First-principles data

Within DD-PBE0 on HSE06 geometries, a substitutional vanadium impurity at the Zn site in wurtzite ZnO (charge +2, spin 1/2, about Cs symmetry, nucleus: Zn with 4 O at 1.93 to 2.11 Å, 3.27 Å from the atom with the most spin, mean of 2 alike) (remark: the isotropic part lacks core polarization) is found to have an a$_{iso}$(⁶⁷Zn) of 3.98 MHz and an axial hyperfine parameter b(⁶⁷Zn) (where A∥ = a + 2b) of 0.34 MHz.